ZrSiC₂ in Pmn2₁, orthorhombic | PET-MAD-S 1.6 (machine-learned potential) | lowest q = 0 optical phonon frequency ν_opt (minus sign if imaginary): 137.0 cm-1
Y2Sc2AlN5 in R3m, +2% uniaxial strain along [1-100], other dimensions held | HSE06 | lowest q = 0 optical phonon frequency ν_opt (minus sign if imaginary): 100.5 cm-1
B3 ZnO, +2.4% uniaxial strain along [001] | GGA-PBEsol | lowest q = 0 optical phonon frequency ν_opt (minus sign if imaginary): 376.4 cm-1
Mn₂P in I4/mcm, tetragonal, +2.4% shear strain between [001] and [110] | PET-OMAD-S (machine-learned potential) | lowest q = 0 optical phonon frequency ν_opt (minus sign if imaginary): 197.8 cm-1